First-principles data

L12 NiPt₃(211) in Pm3̄m by r²SCAN → surface energy 2.0 J m-2
CaCr₄C₄(310) in I4/m by r²SCAN → surface energy 1.9 J m-2